First-principles data

monoclinic Nb3ReSe8 [Cm]
functional: vdW-DF-cx
density of states within about 0.4 eV of the Fermi level: 0.451 states/eV per atom
largest spin moment on one atom: 0.000 μB

cubic Ti2MoCu [Fm-3m], (110) facet, 4.3 Å thick film
functional: HSEsol
density of states within about 0.2 eV of the Fermi level: 0.827 states/eV per atom

tetragonal Sn7GeS2Se4Te2 [I4mm]
functional: PBEsol
density: 5.955 g/cm³
mean distance to the nearest neighbour: 2.786 Å
lattice constant a: 5.963 Å
lattice constant c: 24.14 Å
mean distance from Sn to its 5 nearest neighbours: 2.955 Å
mean distance from Ge to its 5 nearest neighbours: 2.903 Å

orthorhombic Sc3InN4 [Pmmn], Sn_Sc center (site 2 of 3), 1-in-12 replacement
functional: LDA
computed widest gap near the Fermi level: 0.551 eV
computed gap between filled and empty levels: 0.000 eV

Cd4ZnHgS6 [Cm]
functional: Stillinger-Weber (force field)
transverse speed of sound in a polycrystal: 2.609 km/s
elastic Debye temperature: 299.5 K

orthorhombic RbInPo [Cmcm]
functional: PET-MAD-S 1.6 (machine-learned potential)
bulk modulus: 18 GPa

monoclinic CdGa5Al5O16 [Cm], V_O (q = 0) center (site 4 of 12), 27-site supercell, all Δμ = 0 relative to the elemental phases
functional: r2SCAN
defect formation energy: 5.89 eV

tetragonal CaPtPdAl2 [P4/nmm]
functional: HSEsol
density of states within about 0.4 eV of the Fermi level: 0.382 states/eV per atom